HSE06 run on ZnIn6P5As2 [C2], middle pair (remark: doubtful: the run may have ended in a false, metastable or unconverged electronic or spin state) finished: calculated largest gap near EF = 0.972 eV, calculated ε(lowest unoccupied) − ε(highest occupied) = 0.000 eV
r2SCAN+rVV10 run on orthorhombic Al6Mn, lithium substituting for manganese, 1-in-4 replacement finished: mean density of states in a window of roughly ±0.4 eV centred on EF = 0.341 states/eV per atom
r²SCAN run on CaCuS2ScTe [Cmcm], neutral scandium-site vacancy, 36-atom cell, chemical potentials of the pure elements finished: E_f = 5.42 eV
HSE06 run on O2Si [C2/c], bromine substituting for oxygen (site 1 of 3), 2.78% Br-doped finished: mean dopant–neighbour distance over the 2 closest atoms = 2.548 Å, atomic volume change ΔΩ/Ω0 = 5.771 %